DFT results

We ran r2SCAN on Na3Mg2SbS6 (C2/m) (gap: HSE06, wavelength: 225, thickness: 500) and found that its calculated Kane energy EP of the lowest direct interband transition is 0.00 eV.
We ran r2SCAN on Zn(N3)2 (C2) and found that its calculated Kane energy EP of the lowest direct interband transition is 0.04 eV.
When Ag2WO4 (Pnnm) (gap: HSE06, wavelength: 589, thickness: 500) is calculated with r2SCAN, the calculated Kane energy EP of the lowest direct interband transition is 0.00 eV.
We ran r2SCAN on KZrSnF7 (Pmna) (gap: G0W0, wavelength: 589, thickness: 500) and found that its calculated Kane energy EP of the lowest direct interband transition is 0.08 eV.
We ran r2SCAN on Ti(SeO3)2 (P21/c) (gap: HSE06, wavelength: 589, thickness: 500) and found that its calculated Kane energy EP of the lowest direct interband transition is 0.23 eV.
We ran r2SCAN on Mo2Te3Se (P3m1) and found that its calculated Kane energy EP of the lowest direct interband transition is 0.10 eV.
We ran r2SCAN on Sr2Mg3H10 (C2/m) and found that its calculated Kane energy EP of the lowest direct interband transition is 0.01 eV.
When Cs2LiNbS4 (Fddd) is calculated with r2SCAN+rVV10, the calculated Kane energy EP of the lowest direct interband transition is 0.17 eV.
When TiV2O4 (Fd-3m) (gap: HSE06, wavelength: 589, thickness: 50) is calculated with r2SCAN+U, the calculated Kane energy EP of the lowest direct interband transition is 0.01 eV.
When CaAl2Si2-type BaMg2As2 (P-3m1) is calculated with r2SCAN, the calculated Kane energy EP of the lowest direct interband transition is 4.15 eV.
We ran r2SCAN+rVV10 on NaInTe2 (I4/mcm) and found that its calculated Kane energy EP of the lowest direct interband transition is 0.00 eV.
When CuP2 (P21/c) is calculated with r2SCAN, the calculated Kane energy EP of the lowest direct interband transition is 0.09 eV.
When thortveitite-type In2Si2O7 is calculated with r2SCAN, the calculated Kane energy EP of the lowest direct interband transition is 1.10 eV.
We ran r2SCAN+rVV10 on CaAlSiH (P3m1) and found that its calculated Kane energy EP of the lowest direct interband transition is 1.77 eV.
When Mg2Ti3O8 (P63mc) (gap: HSE06, wavelength: 589, thickness: 500) is calculated with r2SCAN, the calculated Kane energy EP of the lowest direct interband transition is 0.46 eV.
When ScCrOSe2 (Pnma) is calculated with r2SCAN, the calculated Kane energy EP of the lowest direct interband transition is 0.36 eV.
We ran r2SCAN+U on LTO La2CuO4 and found that its calculated Kane energy EP of the lowest direct interband transition is 0.01 eV, its calculated offset of the absorption edge above Eg is 0.20 eV, its 589 nm birefringence is 0.689 and its refractive index at 589 nm is 2.72.
We ran r2SCAN on Cr2Ta2O11 (R-3m) (gap: G0W0, wavelength: 193, thickness: 500) and found that its calculated Kane energy EP of the lowest direct interband transition is 0.04 eV.
We ran r2SCAN on KSi3As3 (Pbam) and found that its calculated Kane energy EP of the lowest direct interband transition is 0.02 eV.
We ran r2SCAN on Y3GaO6 (Cmc21) and found that its calculated Kane energy EP of the lowest direct interband transition is 0.99 eV.
When ScP3O9 (Cc) is calculated with r2SCAN, the calculated Kane energy EP of the lowest direct interband transition is 0.03 eV.
We ran r2SCAN on As4Te3S3 (Pmc21) and found that its calculated Kane energy EP of the lowest direct interband transition is 0.87 eV.
We ran r2SCAN+rVV10 on RbLiBeTe2 (Cmme) (gap: HSE06, wavelength: 589, thickness: 500) and found that its calculated Kane energy EP of the lowest direct interband transition is 0.00 eV.
When chalcopyrite LiInTe2 is calculated with r2SCAN, the calculated Kane energy EP of the lowest direct interband transition is 2.72 eV.
We ran r2SCAN on Bi7O5F11 (C2) and found that its calculated Kane energy EP of the lowest direct interband transition is 0.29 eV.
When ordoñezite (ZnSb2O6) is calculated with r2SCAN, the calculated Kane energy EP of the lowest direct interband transition is 0.00 eV.
We ran r2SCAN+U on Sr2Cu3O5 (Cmmm) and found that its calculated Kane energy EP of the lowest direct interband transition is 0.22 eV, its calculated offset of the absorption edge above Eg is 0.40 eV, its 589 nm birefringence is 1.956 and its refractive index at 589 nm is 3.14.
We ran r2SCAN+U on Ca2V3O8 (C2/m) (gap: HSE06, wavelength: 589, thickness: 50) and found that its calculated Kane energy EP of the lowest direct interband transition is 0.00 eV.
We ran r2SCAN+rVV10 on Ca3ZnO4 (P4/mmm) and found that its calculated Kane energy EP of the lowest direct interband transition is 4.78 eV.
We ran r2SCAN on KNaNbOF5 (P4/nmm) and found that its calculated Kane energy EP of the lowest direct interband transition is 0.00 eV.
We ran r2SCAN+U on V9O17 (P-1) and found that its calculated Kane energy EP of the lowest direct interband transition is 0.00 eV, its calculated offset of the absorption edge above Eg is 0.29 eV, its 589 nm birefringence is 0.466 and its refractive index at 589 nm is 2.40.
When La3YO6 (Ia-3) (gap: HSE06, wavelength: 589, thickness: 500) is calculated with r2SCAN, the calculated Kane energy EP of the lowest direct interband transition is 0.42 eV.